Calculated properties

a single Cu adatom at a B-type step on Cu(111) with Ru in every other edge site was studied in transition-state theory on r2SCAN+rVV10 with PBEsol's prefactor (remark: this method missed its lab check on barriers; the added element's arrangement is assumed), where its rate constant k(25 °C) per path for descent of the step by hopping equals 4.2e+06 s⁻¹, its rate constant k(100 °C) per path for descent of the step by hopping equals 5.8e+07 s⁻¹, its rate constant k(250 °C) per path for descent of the step by hopping equals 1.2e+09 s⁻¹ and its rate constant k(400 °C) per path for descent of the step by hopping equals 6.3e+09 s⁻¹.

a single Rh adatom at a B step (with a triangular microfacet), with W in every second site of its edge, of Rh(111) was studied in transition-state theory on RPBE with PBEsol's prefactor (remark: the same calculation in r2SCAN+rVV10 missed its lab check on barriers; the added element's arrangement is assumed), where its rate constant k(25 °C) per path for descent of the step by hopping equals 8.3e+07 s⁻¹, its rate constant k(100 °C) per path for descent of the step by hopping equals 6.2e+08 s⁻¹, its rate constant k(250 °C) per path for descent of the step by hopping equals 6.2e+09 s⁻¹ and its rate constant k(400 °C) per path for descent of the step by hopping equals 2.2e+10 s⁻¹.

a single Rh adatom at a close-packed step of Ir(100) was studied in transition-state theory on PBEsol with r2SCAN+rVV10's prefactor (remark: the same calculation in r2SCAN+rVV10 missed its lab check on barriers), where its rate constant k(25 °C) per path for descent of the step by hopping equals 9.6e-13 s⁻¹, its rate constant k(100 °C) per path for descent of the step by hopping equals 8.1e-08 s⁻¹, its rate constant k(250 °C) per path for descent of the step by hopping equals 0.034 s⁻¹ and its rate constant k(400 °C) per path for descent of the step by hopping equals 44 s⁻¹.